First-principles data

crystal	space group	method	result
U$_3$O$_6$S$_2$	Amm2, No. 38	r2SCAN+U	mean Bader charge on uranium atoms 2.80 e; mean Bader charge on oxygen atoms -1.11 e; mean Bader charge on sulfur atoms -0.87 e
Tl$_8$S$_3$I$_2$	C2/m, No. 12	r2SCAN+rVV10	mean Bader charge on thallium atoms 0.50 e; mean Bader charge on sulfur atoms -0.99 e; mean Bader charge on iodine atoms -0.53 e
ScZrAg	C2/m, No. 12	r²SCAN	mean Bader charge on scandium atoms 1.36 e; mean Bader charge on zirconium atoms -0.23 e; mean Bader charge on silver atoms -1.13 e
VCl4	P-1	r2SCAN+U+rVV10	mean Bader charge on vanadium atoms 1.87 e; mean Bader charge on chlorine atoms -0.47 e
LaTaRu$_2$	P4/mmm, No. 123	r²SCAN	mean Bader charge on lanthanum atoms 1.07 e; mean Bader charge on tantalum atoms 1.33 e; mean Bader charge on ruthenium atoms -1.20 e
Fr2NaBiBr6	Fm-3m	r2SCAN+rVV10	mean Bader charge on francium atoms 0.88 e; mean Bader charge on sodium atoms 0.87 e; mean Bader charge on bismuth atoms 1.55 e; mean Bader charge on bromine atoms -0.70 e
C$_{15}$H$_{17}$FeI$_2$N$_2$O$_3$	P-1, No. 2	r2SCAN+rVV10	mean Bader charge on nitrogen atoms -1.25 e; mean Bader charge on hydrogen atoms 0.07 e; mean Bader charge on iron atoms 1.83 e; mean Bader charge on carbon atoms 0.20 e; mean Bader charge on oxygen atoms -1.20 e; mean Bader charge on iodine atoms 0.09 e
ScPt$_2$Zn$_2$Ga$_2$	R-3m, No. 166	r²SCAN	mean Bader charge on scandium atoms 1.58 e; mean Bader charge on platinum atoms -1.49 e; mean Bader charge on zinc atoms 0.24 e; mean Bader charge on gallium atoms 0.46 e
MgPd3Pt6	P21/m	r²SCAN	mean Bader charge on magnesium atoms 1.64 e; mean Bader charge on palladium atoms 0.12 e; mean Bader charge on platinum atoms -0.34 e
TaMn$_3$	R-3m, No. 166	r²SCAN	mean Bader charge on tantalum atoms 0.77 e; mean Bader charge on manganese atoms -0.26 e
Lu$_2$FeC$_4$	Ibam, No. 72	r²SCAN	mean Bader charge on lutetium atoms 1.88 e; mean Bader charge on iron atoms 0.63 e; mean Bader charge on carbon atoms -1.10 e
Pa$_2$RhC$_2$	I4/mmm, No. 139	r²SCAN	mean Bader charge on protactinium atoms 1.99 e; mean Bader charge on rhodium atoms -0.67 e; mean Bader charge on carbon atoms -1.66 e
Ni$_2$RhZn$_6$	P-3m1, No. 164	r²SCAN	mean Bader charge on nickel atoms -0.23 e; mean Bader charge on rhodium atoms -0.67 e; mean Bader charge on zinc atoms 0.19 e
Ba$_2$AuGa$_3$Ge$_4$	P-4m2, No. 115	r²SCAN	mean Bader charge on barium atoms 1.28 e; mean Bader charge on gold atoms -0.78 e; mean Bader charge on gallium atoms 0.04 e; mean Bader charge on germanium atoms -0.47 e
CaAgBi	P6$_3$/mmc, No. 194	r2SCAN+rVV10	mean Bader charge on calcium atoms 1.43 e; mean Bader charge on silver atoms -0.41 e; mean Bader charge on bismuth atoms -1.01 e
Ba$_2$La$_2$Cu$_2$Ti$_2$O$_{11}$	P4/mmm, No. 123	r2SCAN+U	mean Bader charge on barium atoms 1.59 e; mean Bader charge on lanthanum atoms 2.15 e; mean Bader charge on copper atoms 1.10 e; mean Bader charge on titanium atoms 2.36 e; mean Bader charge on oxygen atoms -1.31 e
Cs$_3$CeSc$_2$S$_6$	C2/m, No. 12	r2SCAN+rVV10	mean Bader charge on cesium atoms 0.78 e; mean Bader charge on cerium atoms 1.88 e; mean Bader charge on scandium atoms 1.90 e; mean Bader charge on sulfur atoms -1.34 e
Sc5GaSn3	P63/mcm	r²SCAN	mean Bader charge on scandium atoms 1.40 e; mean Bader charge on gallium atoms -1.27 e; mean Bader charge on tin atoms -1.91 e
CaLaNi$_4$Sn$_2$	P-6m2, No. 187	r²SCAN	mean Bader charge on calcium atoms 1.40 e; mean Bader charge on lanthanum atoms 1.47 e; mean Bader charge on nickel atoms -0.59 e; mean Bader charge on tin atoms -0.26 e
Ba$_2$CuAu$_4$Ga$_3$	P-4m2, No. 115	r²SCAN	mean Bader charge on barium atoms 1.33 e; mean Bader charge on copper atoms 0.06 e; mean Bader charge on gold atoms -0.93 e; mean Bader charge on gallium atoms 0.34 e
ordered YIn$_{1.5}$Ga$_{1.5}$	Pmmm, No. 47	r²SCAN	mean Bader charge on yttrium atoms 1.48 e; mean Bader charge on indium atoms -0.38 e; mean Bader charge on gallium atoms -0.61 e
ScRuZn4	F-43m	r²SCAN	mean Bader charge on scandium atoms 1.56 e; mean Bader charge on ruthenium atoms -0.83 e; mean Bader charge on zinc atoms -0.18 e
BaLaB$_{12}$	P4/mmm, No. 123	r²SCAN	mean Bader charge on barium atoms 1.38 e; mean Bader charge on lanthanum atoms 1.81 e; mean Bader charge on boron atoms -0.27 e
Tl4Y3BiSe8	R-3m	r2SCAN+rVV10	mean Bader charge on thallium atoms 0.57 e; mean Bader charge on yttrium atoms 1.95 e; mean Bader charge on bismuth atoms 1.18 e; mean Bader charge on selenium atoms -1.17 e
ZrTiSbP	P-6m2, No. 187	r²SCAN	mean Bader charge on zirconium atoms 1.58 e; mean Bader charge on titanium atoms 1.40 e; mean Bader charge on antimony atoms -1.16 e; mean Bader charge on phosphorus atoms -1.82 e
Sr$_4$Pt$_2$Au	R-3m, No. 166	r²SCAN	mean Bader charge on strontium atoms 1.29 e; mean Bader charge on platinum atoms -1.98 e; mean Bader charge on gold atoms -1.21 e
Ga$_2$Ti$_5$N$_3$	R-3m, No. 166	r²SCAN	mean Bader charge on gallium atoms -1.00 e; mean Bader charge on titanium atoms 1.53 e; mean Bader charge on nitrogen atoms -1.87 e
Fe$_5$ZnAl$_6$	Cmmm, No. 65	r²SCAN	mean Bader charge on iron atoms -1.06 e; mean Bader charge on zinc atoms -0.66 e; mean Bader charge on aluminum atoms 0.99 e
Rb$_6$VP$_4$	P6$_3$mc, No. 186	r2SCAN+rVV10	mean Bader charge on rubidium atoms 0.74 e; mean Bader charge on vanadium atoms 1.29 e; mean Bader charge on phosphorus atoms -1.43 e
Mn3(PO4)2	P21/c	r2SCAN+U	mean Bader charge on manganese atoms 1.60 e; mean Bader charge on phosphorus atoms 3.87 e; mean Bader charge on oxygen atoms -1.57 e
HP-rubidium triborate	-	r²SCAN	mean Bader charge on rubidium atoms 0.89 e; mean Bader charge on boron atoms 2.44 e; mean Bader charge on oxygen atoms -1.64 e
Sc$_3$Ag$_2$Al	P4/mmm, No. 123	r²SCAN	mean Bader charge on scandium atoms 1.47 e; mean Bader charge on silver atoms -1.53 e; mean Bader charge on aluminum atoms -1.35 e